Relaxed structures from a DFT study of randomly placed Sn atoms on Al sites in NiAl (Pm-3m); 25.0 per 100 lattice sites, or 50% of the Al sites

They can include metastable forms, forms that only their symmetry keeps from distorting, and reference structures, such as a clean host or a free molecule. Many lattices were held, and may come from another functional. Learned potentials proposed many of the starting structures, and made any amorphous part.

A periodic cell (53 Al, 106 Ni and 53 Sn atoms), relaxed in PBEsol with the lattice free:
212
Lattice="0.5471 -12.358 5.9567 3.2966 -6.2648 -11.8127 15.0634 2.3997 2.9648" pbc="T T T"
Sn 4.851 -7.958 -10.401
Ni 3.403 -9.476 -8.861
Ni 6.415 -9.384 -8.895
Ni 9.349 -6.41 -8.866
Ni 3.561 -12.395 -8.794
Ni 6.062 -6.32 -8.841
Ni 12.03 -6.104 -8.762
Ni 3.304 -6.484 -8.744
Al 7.636 -7.719 -7.562
Al 4.877 -10.792 -7.465
Sn 13.757 -7.772 -7.498
Al 4.793 -7.884 -7.41
Sn 16.858 -5.587 -7.434
Sn 13.596 -4.753 -7.358
Sn 7.627 -4.709 -7.438
Al 10.562 -4.725 -7.447
Al 4.993 -13.877 -7.334
Sn 8.047 -10.662 -7.322
Al 4.7 -4.778 -7.339
Al 10.857 -11.07 -7.172
Sn 10.567 -7.971 -7.085
Ni 6.293 -12.142 -6.051
Ni 9.065 -6.17 -6.109
Ni 3.498 -12.472 -5.972
Ni 3.351 -9.306 -6.01
Ni 6.214 -9.232 -5.998
Ni 15.828 -7.35 -5.953
Ni 3.338 -6.421 -6.011
Ni 6.211 -6.371 -5.998
Ni 6.453 -15.465 -5.86
Ni 3.599 -15.347 -5.927
Ni 12.546 -12.616 -5.948
Ni 16.002 -10.22 -5.926
Ni 6.104 -3.257 -5.904
Ni 11.963 -3.257 -5.93
Ni 3.284 -3.227 -5.854
Ni 12.216 -9.606 -5.838
Ni 15.584 -3.978 -5.844
Ni 9.233 -3.436 -5.747
Ni 9.481 -12.473 -5.645
Ni 12.33 -7.019 -5.464
Ni 9.677 -9.811 -5.357
Sn 14.348 -14.738 -4.596
Al 14.449 -11.631 -4.566
Sn 8.021 -7.913 -4.571
Al 4.783 -7.762 -4.584
Al 11.091 -14.029 -4.495
Sn 4.755 -10.807 -4.462
Sn 14.245 -8.686 -4.545
Sn 14.035 -5.506 -4.482
Sn 10.777 -5.206 -4.472
Al 4.814 -4.842 -4.53
Sn 16.896 -2.304 -4.481
Sn 8.245 -17.2 -4.439
Sn 5.165 -13.868 -4.371
Al 17.268 -11.594 -4.449
Al 17.185 -8.594 -4.406
Al 16.968 -5.591 -4.435
Sn 1.816 -4.9 -4.388
Al 7.638 -4.854 -4.422
Al 13.894 -2.349 -4.448
Sn 5.113 -17.072 -4.328
Al 8.08 -14.095 -4.324
Al 11.222 -11.322 -4.279
Sn 7.81 -11.026 -4.183
Sn 10.683 -2.032 -4.104
Al 11.237 -8.498 -3.923
Ni 12.918 -12.899 -3.28
Ni 6.155 -9.141 -3.164
Ni 16.198 -16.367 -3.126
Ni 9.641 -15.498 -3.109
Ni 13.035 -10.316 -3.073
Ni 3.487 -6.391 -3.111
Ni 6.241 -6.427 -3.12
Ni 15.424 -3.878 -3.101
Ni 6.216 -3.336 -3.069
Ni 15.828 -12.94 -3.02
Ni 9.508 -12.684 -3.015
Ni 15.836 -10.161 -2.998
Ni 3.402 -9.16 -3.026
Ni 3.306 -3.371 -2.976
Ni 12.506 -15.572 -2.929
Ni 3.626 -15.321 -2.901
Ni 15.703 -7.158 -2.934
Ni 12.514 -3.817 -2.943
Ni 9.211 -3.724 -2.906
Ni 12.628 -1.049 -2.887
Ni 15.327 -0.921 -2.93
Ni 6.638 -15.484 -2.824
Ni 12.183 -6.566 -2.796
Ni 9.06 -6.31 -2.796
Ni 3.674 -12.612 -2.721
Ni 9.728 -9.841 -2.692
Ni 6.732 -12.801 -2.582
Sn 1.88 -7.704 -1.573
Al 17.018 -5.519 -1.599
Sn 4.472 -1.517 -1.583
Sn 17.219 -14.609 -1.546
Sn 11.085 -14.088 -1.494
Al 14.428 -11.498 -1.456
Al 17.019 -8.597 -1.491
Sn 14.137 -5.408 -1.469
Al 7.596 -4.882 -1.528
Sn 4.786 -4.814 -1.451
Sn 7.821 -1.877 -1.541
Al 1.498 -1.702 -1.48
Sn 14.189 -14.225 -1.433
Al 17.218 -11.484 -1.412
Sn 2.167 -10.96 -1.445
Sn 5.199 -10.872 -1.379
Sn 13.903 -8.56 -1.402
Sn 7.669 -8.008 -1.418
Al 4.806 -7.783 -1.447
Al 10.563 -7.82 -1.405
Al 10.78 -5.112 -1.422
Al 1.75 -4.698 -1.408
Al 11.133 -2.431 -1.408
Al 13.931 -2.445 -1.427
Al 5.169 -14.167 -1.33
Al 8.221 -14.228 -1.323
Sn 8.259 -11.296 -1.195
Sn 11.392 -11.108 -1.238
Ni 9.272 -3.558 -0.272
Ni 12.453 -6.738 -0.189
Ni 9.79 -0.956 -0.164
Ni 8.979 -6.224 -0.073
Ni 2.721 0.018 -0.111
Ni 9.306 -9.401 0.039
Ni 3.35 -9.109 0.029
Ni 15.639 -7.131 -0.041
Ni 12.568 -4.024 0.05
Ni 3.163 -3.245 -0.026
Ni 6.007 -0.193 0.014
Ni 15.856 -12.958 0.132
Ni 3.829 -12.699 0.067
Ni 6.166 -6.395 0.138
Ni 3.251 -6.139 0.119
Ni 15.336 -3.793 0.137
Ni 5.941 -2.928 0.086
Ni 12.509 -1.142 0.136
Ni 15.282 -0.971 0.126
Ni 6.735 -12.871 0.155
Ni 15.791 -10.194 0.167
Ni 9.858 -12.887 0.317
Ni 13.213 -10.398 0.336
Ni 6.038 -9.065 0.338
Ni 12.883 -12.99 0.384
Sn 11.503 -8.724 1.18
Sn 7.568 -4.628 1.444
Sn 7.768 -1.55 1.436
Al 4.456 -1.549 1.45
Al 8.261 -14.332 1.485
Al 5.288 -14.236 1.514
Al 8.348 -11.32 1.471
Al 14.041 -5.531 1.483
Al 1.685 -4.663 1.464
Al 4.636 -4.641 1.516
Al 13.94 -2.494 1.507
Al 13.803 0.597 1.482
Sn 2.255 -14.058 1.614
Al 17.28 -11.614 1.627
Sn 5.273 -11.148 1.627
Sn 1.983 -10.807 1.567
Al 14.356 -8.63 1.583
Sn 1.759 -7.658 1.561
Al 4.634 -7.593 1.584
Sn 10.965 -5.679 1.565
Sn 10.889 -2.651 1.554
Sn 10.894 0.514 1.581
Al 14.467 -11.741 1.734
Sn 8.017 -8.015 1.736
Al 11.501 -11.555 1.793
Ni 9.812 -9.864 2.71
Ni 6.929 -12.849 2.826
Ni 5.966 -2.871 2.775
Ni 15.031 2.299 2.785
Ni 12.876 -7.162 2.855
Ni 15.5 -6.946 2.894
Ni 6.232 -6.248 2.919
Ni 12.682 -4.088 2.9
Ni 15.366 -3.852 2.909
Ni 12.568 -1.137 2.875
Ni 15.268 -0.939 2.877
Ni 9.646 -12.545 2.994
Ni 12.968 -10.041 3.026
Ni 6.017 -9.005 3.036
Ni 3.096 -5.937 3.026
Ni 15.71 -10.125 3.095
Ni 8.94 -6.015 3.135
Ni 3.211 -12.272 3.21
Ni 3.113 -9.114 3.162
Ni 8.808 -3.2 3.231
Sn 10.742 -7.783 4.138
Sn 7.768 -10.774 4.198
Al 13.954 -5.491 4.404
Al 13.924 -2.484 4.39
Al 1.759 -10.713 4.545
Sn 4.732 -10.685 4.485
Al 14.104 -8.437 4.536
Al 7.576 -7.556 4.521
Sn 10.685 -4.626 4.479
Sn 14.185 -11.685 4.604
Sn 4.605 -7.508 4.553
Sn 10.97 -11.029 4.678
Ni 9.077 -9.085 5.613
Ni 6.277 -9.049 5.913
Ni 12.685 -6.916 5.936
Ni 12.927 -10.011 6.11
Ni 15.579 -9.96 6.117
Ni 15.422 -6.836 6.066
Sn 8.057 -10.798 7.221
Al 14.089 -8.342 7.396

A periodic cell (53 Al, 106 Ni and 53 Sn atoms), relaxed in PBEsol with the lattice free:
212
Lattice="0.5718 -12.3913 5.9464 3.3144 -6.274 -11.7642 15.0984 2.3752 2.9545" pbc="T T T"
Sn 4.913 -7.97 -10.353
Ni 6.48 -9.422 -8.866
Ni 3.598 -12.443 -8.791
Ni 3.436 -9.493 -8.835
Ni 9.387 -6.447 -8.807
Ni 6.094 -6.307 -8.776
Ni 3.355 -6.503 -8.694
Ni 12.076 -6.099 -8.728
Al 7.667 -7.734 -7.51
Al 4.911 -10.828 -7.45
Al 4.839 -7.915 -7.38
Sn 13.785 -7.761 -7.45
Sn 16.937 -5.624 -7.401
Sn 7.644 -4.69 -7.377
Al 10.579 -4.722 -7.421
Al 5.025 -13.904 -7.3
Sn 8.08 -10.695 -7.284
Al 4.713 -4.772 -7.298
Sn 13.617 -4.763 -7.296
Al 10.871 -11.086 -7.165
Sn 10.611 -7.965 -6.985
Ni 9.061 -6.17 -6.06
Ni 6.302 -12.182 -6.021
Ni 3.394 -9.35 -6.002
Ni 6.257 -9.272 -5.977
Ni 3.392 -6.448 -5.963
Ni 6.231 -6.371 -5.963
Ni 3.658 -15.413 -5.911
Ni 12.51 -12.582 -5.919
Ni 3.514 -12.524 -5.944
Ni 16.081 -10.321 -5.929
Ni 15.883 -7.367 -5.902
Ni 11.975 -3.275 -5.904
Ni 6.083 -3.223 -5.861
Ni 6.473 -15.482 -5.841
Ni 12.252 -9.68 -5.785
Ni 15.649 -4.053 -5.825
Ni 3.262 -3.213 -5.832
Ni 9.266 -3.457 -5.698
Ni 9.585 -12.528 -5.591
Ni 9.728 -9.852 -5.315
Ni 12.412 -7.145 -5.346
Sn 14.459 -14.85 -4.561
Al 14.557 -11.782 -4.599
Sn 14.35 -8.813 -4.556
Al 4.838 -7.814 -4.565
Al 17.363 -11.697 -4.458
Sn 8.067 -7.944 -4.529
Sn 10.838 -5.261 -4.462
Al 4.812 -4.827 -4.503
Al 13.915 -2.411 -4.457
Sn 16.95 -2.376 -4.451
Sn 8.294 -17.241 -4.396
Al 11.134 -14.061 -4.436
Sn 4.783 -10.841 -4.44
Al 17.259 -8.672 -4.407
Sn 14.126 -5.599 -4.443
Al 17.043 -5.632 -4.408
Al 7.633 -4.832 -4.384
Sn 5.168 -17.12 -4.305
Al 8.121 -14.126 -4.276
Sn 5.182 -13.917 -4.331
Sn 1.826 -4.921 -4.348
Al 11.252 -11.36 -4.208
Sn 7.848 -11.092 -4.185
Sn 10.697 -2.016 -4.1
Al 11.37 -8.63 -3.797
Ni 12.993 -12.972 -3.278
Ni 3.508 -6.452 -3.153
Ni 16.281 -16.424 -3.06
Ni 9.688 -15.525 -3.061
Ni 13.17 -10.447 -3.082
Ni 6.205 -9.181 -3.13
Ni 6.24 -6.42 -3.099
Ni 15.412 -3.872 -3.083
Ni 15.933 -13.063 -3.036
Ni 15.916 -10.28 -3.009
Ni 3.426 -9.19 -3
Ni 6.195 -3.284 -3.031
Ni 12.545 -15.594 -2.936
Ni 9.542 -12.704 -2.928
Ni 15.781 -7.24 -2.93
Ni 12.546 -3.859 -2.924
Ni 9.261 -3.722 -2.894
Ni 3.219 -3.268 -2.923
Ni 12.674 -1.093 -2.892
Ni 15.345 -1.016 -2.947
Ni 6.664 -15.514 -2.782
Ni 3.649 -15.366 -2.837
Ni 12.23 -6.598 -2.752
Ni 9.031 -6.264 -2.787
Ni 3.654 -12.651 -2.718
Ni 9.579 -9.723 -2.673
Ni 6.75 -12.827 -2.564
Sn 1.888 -7.725 -1.575
Al 17.083 -5.585 -1.607
Sn 17.308 -14.671 -1.501
Sn 11.164 -14.094 -1.459
Sn 2.157 -10.983 -1.46
Al 17.078 -8.691 -1.497
Al 4.826 -7.783 -1.458
Sn 14.191 -5.441 -1.452
Sn 4.753 -4.816 -1.485
Al 7.582 -4.836 -1.509
Sn 7.875 -1.852 -1.536
Al 1.528 -1.735 -1.482
Sn 4.536 -1.528 -1.54
Sn 14.262 -14.292 -1.437
Al 14.494 -11.588 -1.432
Al 17.273 -11.584 -1.401
Sn 5.178 -10.899 -1.371
Sn 13.924 -8.614 -1.446
Sn 7.691 -7.973 -1.399
Al 10.557 -7.784 -1.382
Al 10.808 -5.115 -1.414
Al 1.743 -4.697 -1.373
Al 13.959 -2.484 -1.402
Al 11.18 -2.447 -1.397
Al 5.183 -14.176 -1.297
Al 8.261 -14.239 -1.3
Sn 11.363 -11.04 -1.285
Sn 8.204 -11.275 -1.186
Ni 9.298 -3.552 -0.27
Ni 12.521 -6.795 -0.168
Ni 15.693 -7.18 -0.104
Ni 8.986 -6.193 -0.059
Ni 9.84 -0.971 -0.136
Ni 2.769 0.002 -0.128
Ni 9.342 -9.429 0.037
Ni 3.387 -9.138 -0.02
Ni 3.205 -3.271 0.007
Ni 3.84 -12.697 0.109
Ni 6.163 -6.376 0.13
Ni 3.277 -6.146 0.127
Ni 12.614 -4.071 0.083
Ni 6.012 -2.97 0.069
Ni 15.314 -1.016 0.138
Ni 6.017 -0.197 0.061
Ni 15.904 -13.044 0.188
Ni 6.771 -12.91 0.179
Ni 15.839 -10.263 0.159
Ni 15.365 -3.829 0.173
Ni 12.55 -1.164 0.16
Ni 9.858 -12.884 0.291
Ni 13.238 -10.457 0.3
Ni 6.07 -9.074 0.314
Ni 12.988 -13.056 0.39
Sn 11.531 -8.762 1.179
Sn 7.806 -1.555 1.445
Al 8.307 -14.363 1.493
Al 5.277 -14.236 1.546
Al 8.392 -11.323 1.48
Al 14.367 -8.654 1.519
Sn 1.784 -7.701 1.529
Al 14.097 -5.608 1.505
Al 1.701 -4.679 1.466
Al 4.676 -4.663 1.517
Sn 7.604 -4.638 1.467
Al 13.972 -2.529 1.531
Al 4.507 -1.581 1.466
Al 13.851 0.573 1.472
Sn 2.203 -14.099 1.565
Al 17.322 -11.67 1.638
Sn 5.364 -11.168 1.627
Sn 2.108 -10.847 1.583
Al 4.656 -7.625 1.572
Sn 11.008 -5.73 1.563
Sn 10.923 -2.696 1.572
Sn 10.941 0.495 1.6
Al 14.527 -11.757 1.745
Sn 8.055 -8.042 1.729
Al 11.553 -11.607 1.752
Ni 9.871 -9.891 2.727
Ni 6.99 -12.87 2.833
Ni 6.029 -2.891 2.798
Ni 15.114 2.244 2.758
Ni 12.916 -7.228 2.884
Ni 15.57 -7.079 2.898
Ni 6.265 -6.298 2.898
Ni 12.731 -4.148 2.911
Ni 15.411 -3.884 2.924
Ni 12.595 -1.163 2.882
Ni 15.291 -0.956 2.899
Ni 9.692 -12.561 2.964
Ni 12.985 -10.072 2.994
Ni 6.043 -9.027 3.034
Ni 3.117 -5.99 3.011
Ni 15.705 -10.032 3.113
Ni 8.981 -6.053 3.136
Ni 3.33 -12.431 3.158
Ni 3.146 -9.072 3.168
Ni 8.827 -3.191 3.249
Sn 7.805 -10.78 4.207
Sn 10.77 -7.801 4.173
Al 14.027 -5.574 4.388
Al 13.954 -2.516 4.387
Al 1.838 -10.792 4.511
Sn 4.742 -10.703 4.459
Al 14.192 -8.526 4.517
Al 7.612 -7.597 4.51
Sn 10.703 -4.63 4.457
Sn 14.217 -11.739 4.576
Sn 4.646 -7.516 4.567
Sn 11.026 -11.087 4.671
Ni 9.115 -9.1 5.66
Ni 6.307 -9.079 5.919
Ni 12.807 -7.06 5.906
Ni 15.533 -6.938 6.036
Ni 13.002 -10.083 6.106
Ni 15.683 -10.057 6.067
Sn 8.074 -10.84 7.218
Al 14.21 -8.452 7.383

A periodic cell (53 Al, 106 Ni and 53 Sn atoms), relaxed in PBEsol with the lattice free:
212
Lattice="-3.252 5.7836 -12.2179 2.4278 -12.0664 -6.1555 -15.2838 -3.5196 -0.5595" pbc="T T T"
Sn -15.128 -8.541 -17.543
Sn -8.884 -8.308 -17.18
Sn -11.987 -8.054 -17.194
Al -2.708 -5.152 -17.129
Sn -5.551 -5.534 -16.933
Ni -10.602 -9.926 -16.124
Ni -6.873 -3.459 -16.061
Ni -13.374 -10.025 -15.982
Ni -7.258 -7.013 -15.885
Ni -15.701 -3.621 -15.858
Ni -4.189 -3.762 -15.835
Ni -9.553 -3.465 -15.78
Ni -12.636 -3.549 -15.677
Ni -15.475 -6.538 -15.578
Ni -9.731 -6.433 -15.427
Ni -12.51 -6.301 -15.368
Ni -3.372 -6.078 -15.085
Ni -0.503 -6.041 -14.721
Al -5.334 -7.811 -14.534
Al -17.342 -2.159 -14.505
Al -11.676 -11 -14.328
Al -11.184 -8.164 -14.346
Sn -14.014 -8.045 -14.191
Sn -2.23 -8.044 -14.166
Sn -7.876 -5.041 -14.223
Sn -14.247 -2.14 -14.171
Al -11.113 -2.076 -14.219
Sn -8.137 -2.036 -14.156
Al -8.167 0.926 -14.155
Al -5.217 0.953 -14.194
Al -14.134 -5.016 -14.068
Sn -4.998 -2.086 -14.149
Sn -11.052 -4.907 -13.891
Al -5.065 -4.939 -13.896
Sn -14.451 -11.293 -13.816
Sn -8.201 -8.159 -13.752
Sn -1.768 -1.551 -13.549
Sn -2.089 -4.639 -13.413
Ni -10.129 -9.752 -12.874
Ni -6.647 -0.496 -12.787
Ni -4.093 -6.88 -12.732
Ni -16.04 -1.028 -12.698
Ni -12.647 -0.694 -12.732
Ni -3.849 -0.321 -12.724
Ni -6.794 2.303 -12.694
Ni -12.703 2.367 -12.707
Ni -12.625 -9.461 -12.484
Ni -0.978 -9.453 -12.455
Ni -12.729 -6.411 -12.521
Ni -15.473 -3.641 -12.46
Ni -12.769 -3.527 -12.531
Ni -9.471 -0.55 -12.474
Ni -9.641 2.281 -12.538
Ni -3.661 2.478 -12.516
Ni -12.452 -12.183 -12.364
Ni -15.356 -9.232 -12.398
Ni -15.454 -6.457 -12.435
Ni -9.287 -6.177 -12.389
Ni -9.416 -3.486 -12.416
Ni -6.591 -3.531 -12.356
Ni -6.199 -8.808 -12.274
Ni -6.498 -6.246 -12.314
Ni -3.638 -9.343 -12.222
Ni -2.939 -3.002 -11.685
Sn -14.415 0.7 -11.511
Sn -10.907 -7.871 -11.289
Al -5.311 0.965 -11.293
Al -8.134 -10.484 -11.198
Al -2.359 1.014 -11.203
Al -8.191 3.704 -11.215
Sn -2.001 -7.339 -11.139
Sn -11.125 -2.009 -11.148
Al -11.125 0.88 -11.137
Al -8.051 0.865 -11.135
Al -14.001 -10.774 -10.979
Al -13.993 -7.929 -10.966
Al -13.978 -4.998 -10.989
Al -11.113 -4.903 -11.026
Sn -4.619 -4.852 -11.001
Al -14.238 -2.159 -11.042
Al -8.035 -1.949 -10.998
Sn -5.322 -10.826 -10.865
Al -8.017 -4.869 -10.923
Sn -5.127 -1.864 -10.936
Sn -17.547 0.415 -10.916
Sn -5.383 4.114 -10.939
Al -7.86 -7.621 -10.815
Sn -11.108 -10.94 -10.723
Al -4.872 -7.71 -10.638
Al -1.535 -4.451 -10.344
Sn -1.616 -1.436 -10.251
Ni -13.116 -12.773 -9.876
Ni -0.407 -8.915 -9.864
Ni -12.806 -0.502 -9.82
Ni -4.054 2.252 -9.797
Ni -12.482 -6.45 -9.68
Ni -9.659 -6.296 -9.697
Ni -9.491 -0.445 -9.686
Ni -6.686 2.323 -9.739
Ni -9.399 2.366 -9.655
Ni -9.623 -3.493 -9.617
Ni -6.663 -3.479 -9.588
Ni -15.45 -0.593 -9.558
Ni -3.806 -0.184 -9.617
Ni -9.224 -11.984 -9.465
Ni -12.534 -3.47 -9.531
Ni -6.717 -12.456 -9.436
Ni -12.239 -9.167 -9.393
Ni -9.286 -9.104 -9.442
Ni -6.529 -9.047 -9.405
Ni -15.398 -6.481 -9.4
Ni -6.327 -6.223 -9.392
Ni -15.267 -3.607 -9.314
Ni -6.424 -0.216 -9.284
Ni -3.862 -9.501 -9.215
Ni -0.515 -6.28 -9.161
Ni -3.238 -6.032 -9.068
Ni -3.039 -3.155 -8.958
Sn 0.342 -10.852 -8.265
Sn -11.168 0.997 -8.289
Sn -11.149 -13.405 -8.185
Sn -2.077 1.346 -8.222
Sn -13.975 -11.049 -8.101
Al -7.895 -10.591 -8.061
Sn -14.065 -8.093 -8.055
Sn -2.02 -8.051 -8.027
Sn -8.125 -4.915 -7.997
Al -5.255 -10.898 -7.872
Al -10.741 -10.518 -7.934
Al -7.876 -7.747 -7.89
Al -4.972 -7.718 -7.897
Sn -10.851 -7.636 -7.874
Sn -13.797 -5.066 -7.852
Al -10.962 -4.805 -7.894
Sn -10.958 -1.916 -7.878
Sn -7.902 -1.843 -7.935
Al -2.581 -11.097 -7.833
Sn -4.964 -4.607 -7.845
Sn -14.038 -1.894 -7.822
Al -5.01 1.224 -7.785
Sn -7.994 1.325 -7.774
Sn -4.563 -1.523 -7.56
Al -1.715 -4.778 -7.543
Al -1.66 -1.711 -7.448
Ni -13.489 -13.277 -7.075
Ni -9.326 -12.107 -6.824
Ni -1.156 -12.574 -6.67
Ni -6.73 -12.406 -6.719
Ni -15.575 -3.743 -6.592
Ni -4.033 -12.65 -6.476
Ni -3.737 -9.377 -6.5
Ni -12.358 -9.245 -6.482
Ni -6.415 -9.165 -6.488
Ni -9.269 -9.162 -6.434
Ni -6.434 -6.351 -6.433
Ni -3.528 -6.17 -6.356
Ni -1.061 -9.79 -6.346
Ni -6.485 -0.334 -6.321
Ni -9.443 -6.318 -6.19
Ni -12.173 -6.203 -6.152
Ni -12.219 -3.381 -6.159
Ni -3.281 -3.411 -6.228
Ni -9.41 -3.262 -6.236
Ni -6.29 -3.09 -6.212
Ni -2.875 0.126 -6.179
Ni -9.329 -0.4 -6.108
Ni -11.987 -0.217 -6.084
Ni -0.42 -3.313 -5.992
Ni 0.107 -5.975 -5.705
Sn -10.932 -10.974 -5.062
Al -5.104 -10.883 -5.066
Al -4.991 -7.726 -5.07
Sn -1.865 -7.663 -5.053
Al -1.348 1.769 -5.068
Sn -7.877 -10.807 -4.997
Al -13.799 -7.89 -5.024
Al -10.879 -7.883 -4.901
Al -7.886 -7.816 -4.912
Sn -7.851 -4.796 -4.906
Al -4.912 -4.781 -4.867
Al -13.679 -1.854 -4.922
Sn -14.064 -4.941 -4.817
Al -10.817 -4.796 -4.785
Al -7.84 -1.822 -4.767
Al -1.896 -4.835 -4.74
Al -10.791 -1.814 -4.725
Al -4.958 -1.841 -4.716
Sn -1.954 -1.673 -4.693
Sn -4.586 1.237 -4.575
Sn 1.169 -8.046 -4.463
Ni -12.345 -6.36 -3.472
Ni -6.369 -6.399 -3.531
Ni -3.553 -6.249 -3.524
Ni -9.417 -6.477 -3.432
Ni -3.533 -3.42 -3.366
Ni -0.466 -3.416 -3.356
Ni -12.253 -3.311 -3.377
Ni -9.364 -3.275 -3.384
Ni -6.357 -3.331 -3.394
Ni -14.959 -3.12 -3.275
Ni -0.016 -5.957 -3.158
Ni -6.376 -0.448 -3.207
Ni -3.682 -0.605 -3.118
Al -10.824 -4.826 -2.072
Al -10.637 -1.788 -1.973
Sn -7.851 -4.94 -1.868
Al -7.832 -1.936 -1.875
Sn -13.825 -4.85 -1.757
Al -5.05 -2.033 -1.796
Sn -1.866 -1.919 -1.822
Ni -12.167 -3.115 -0.692
Ni -0.696 -0.266 -0.324
